Simulation summary

| formula | symmetry | case | functional | result |
|---|---|---|---|---|
| W₄Ta₃Zr | Im3̄m, cubic | partner: Zn(0001) | r2SCAN+rVV10 | DFT (r2SCAN+rVV10) work of adhesion to the zinc (0001) surface 3.48 J/m2; wetting ratio with the zinc (0001) surface calculated using r2SCAN with the rVV10 van der Waals correction 2.93 |
| Re₄Ta₃Zr | Im3̄m, cubic | partner: Zn(0001) | r2SCAN+rVV10 | DFT (r2SCAN+rVV10) work of adhesion to the zinc (0001) surface 3.68 J/m2; wetting ratio with the zinc (0001) surface calculated using r2SCAN with the rVV10 van der Waals correction 3.09 |
| ZrW2AlC2 | P63/mmc | partner: Zn(0001), face: (0 0 1) | r2SCAN+rVV10 | DFT (r2SCAN+rVV10) work of adhesion to the zinc (0001) surface 3.36 J/m2; wetting ratio with the zinc (0001) surface calculated using r2SCAN with the rVV10 van der Waals correction 2.82 |
| Al₂Nb₄ZrC₃ | R3̄m, rhombohedral | partner: Zn(0001) | r2SCAN+rVV10 | DFT (r2SCAN+rVV10) work of adhesion to the zinc (0001) surface 3.61 J/m2 |
| WC-type NbN | - | partner: Zn(0001) | r2SCAN+rVV10 | DFT (r2SCAN+rVV10) work of adhesion to the zinc (0001) surface 2.48 J/m2; wetting ratio with the zinc (0001) surface calculated using r2SCAN with the rVV10 van der Waals correction 2.08 |